Simulation summary

- Ca2BiVO6 (Cmc21, #36): HSE06 theoretical minimum vertical gap between the valence and conduction bands 4.15 eV, bandgap calculated with spin–orbit coupling (SOC) 3.99 eV
- USc2Ni9 (R-3m, #166): r²SCAN transport spin polarization (negative if minority spins dominate) -18 %, minimum plasma frequency over all directions 2.32 eV, maximum directional plasma frequency ω_p,max 2.37 eV, resistivity–MFP product 18.9 10⁻¹⁶ Ω m², ρλ along the best axis 18.3 10⁻¹⁶ Ω m², resistivity scaling figure of merit ρ_0 × λ (worst axis) 20.3 10⁻¹⁶ Ω m²
- Ca2CdN2 (I4/mmm): r²SCAN theoretical band gap E_g 0.32 eV
- CuGa3As2Se2 (P-4m2, #115): r²SCAN+rVV10 volumetric mass density 5.47 g/cm³, energy above the lowest-energy combination of other phases 10 meV atom⁻¹, cohesive energy 3.59 eV atom⁻¹